Simulation summary

formula, space group, case, theory, remark, result
Sn3FeMn2, Cmmm, "cadmium substituting for tin (site 1 of 2), 1/18 substitution", r²SCAN, -, average DOS within approximately ±0.4 eV of the Fermi level 0.532 states/eV per atom; DOS spin polarization near EF -14.83 %; net spin magnetization integrated over the cell 52.23 μB; highest spin magnetic moment among all atomic sites 3.549 μB
Sn4SeS3Te4, Cm, -, HSE, -, average DOS within approximately ±0.4 eV of the Fermi level 0.175 states/eV per atom
Pb2WMoHf4, P4/mmm, -, r²SCAN, -, average DOS within approximately ±0.4 eV of the Fermi level 0.461 states/eV per atom; mixing energy relative to Hf2MoPb and Hf2WPb in the P4/mmm structure -0.253 meV/atom
AgRuSc2C, P4/mmm, "iron substituting for ruthenium, 1/6 substitution", HSEsol, -, average DOS within approximately ±0.4 eV of the Fermi level 0.389 states/eV per atom; DOS spin polarization near EF -5.83 %; net spin magnetization integrated over the cell 1.629 μB; highest spin magnetic moment among all atomic sites 2.326 μB
Ca2Pt3PdZn4, P-4m2, "Au substituting for Zn (site 2 of 3), 1 in 16", r²SCAN+D3(BJ), -, average DOS within approximately ±0.4 eV of the Fermi level 0.290 states/eV per atom
Al3Ru4Mo, I4/mmm, "copper substituting for ruthenium, 1/16 substitution", r²SCAN, -, average DOS within approximately ±0.4 eV of the Fermi level 0.298 states/eV per atom
TiNb2HfO8, Pm, "fluorine substituting for oxygen (site 1 of 8), 1/16 substitution", GGA-PBEsol, -, average DOS within approximately ±0.4 eV of the Fermi level 0.316 states/eV per atom
Ru2NbTi, P4/mmm, "tantalum substituting for niobium, 1/8 substitution", r²SCAN, "doubtful: the cells may differ in a second way, such as a distortion that only some of them made, so their differences needn't come from the stated change", average DOS within approximately ±0.4 eV of the Fermi level 0.709 states/eV per atom